Calculated properties

K4BiF (Cmcm) by r²SCAN+rVV10 → distance to the next valence band 0.02 eV
PtO₂ (R3̄m) by r²SCAN+rVV10 → distance to the next valence band 1.17 eV
C₁₄H₉ClN₂O₂ (P2₁) by r²SCAN+rVV10 → distance to the next valence band 0.00 eV
InK₅O₄ (Pmmn) by r²SCAN → distance to the next valence band 0.00 eV
Pa₂MgCa₃N₆ (C2/m) by r²SCAN → distance to the next valence band 0.41 eV
ReK₂CsO₄ (I4̄) by r²SCAN → distance to the next valence band 1.39 eV
Cd₅Rb₂As₄ (Cmcm) by r²SCAN+rVV10 → distance to the next valence band 0.00 eV
RbLiMg(BH4)4 (Aea2) by r²SCAN → distance to the next valence band 0.00 eV
CaLiP (Pnma) by r²SCAN → distance to the next valence band 0.02 eV
La2NH3 (C2/m) by r²SCAN → distance to the next valence band 0.24 eV
CaMgSnF6 (P312) by r²SCAN → distance to the next valence band 2.58 eV
C₁₄H₁₄O₃ (P2₁) by r²SCAN+rVV10 → distance to the next valence band 0.00 eV
C₂H₁₂BI₃N₂ (P2₁/m) by r²SCAN+rVV10 → distance to the next valence band 0.00 eV
Be₂AcNaH₈ (P3̄) by r²SCAN → distance to the next valence band 0.00 eV
C₁₄H₆Cl₂F₄N₆ (P2₁/c) by r²SCAN+rVV10 → distance to the next valence band 0.00 eV
Sr₂Li₃C₆O₆N₆F (P6₃/m) by r²SCAN → distance to the next valence band 0.00 eV
Zn₂Cd₂SF₆ (Fd3̄m) by r²SCAN → distance to the next valence band 0.00 eV
K2Hg2Te2S (C2/m) by r²SCAN+rVV10 → distance to the next valence band 0.00 eV
C₂₂H₂₆O₄ (P1̄) by r²SCAN+rVV10 → distance to the next valence band 0.04 eV
α-BP₃N₆ by r²SCAN → distance to the next valence band 0.00 eV
ZnK₂H₄ (Pnma) by r²SCAN → distance to the next valence band 0.00 eV
KTP-type NaTiO₅P by r²SCAN → distance to the next valence band 0.00 eV
CsY2InSe4 (P-6m2) by r²SCAN+rVV10 → distance to the next valence band 0.81 eV
H₅O₇InP₂ (P6₃mc) by r²SCAN+rVV10 → distance to the next valence band 0.00 eV
NaSbO₂ (C2/c) by r²SCAN → distance to the next valence band 0.71 eV
C₁₁H₁₁N₃O₄ (P1̄) by r²SCAN+rVV10 → distance to the next valence band 0.00 eV
InCdLiO₃ (P2₁/m) by r²SCAN → distance to the next valence band 0.00 eV
Ag₂YTbSe₄ (Cmm2) by r²SCAN → distance to the next valence band 0.37 eV
TiRb₃Br₇ (Cm) by r²SCAN+rVV10 → distance to the next valence band 0.00 eV
Pb₂Rb₂Te₂Se (C2/m) by r²SCAN+rVV10 → distance to the next valence band 0.84 eV
BiBaSe₂F (P4/nmm) by r²SCAN+rVV10 → distance to the next valence band 0.00 eV
MgYKS₃ (P2₁/m) by r²SCAN+rVV10 → distance to the next valence band 0.04 eV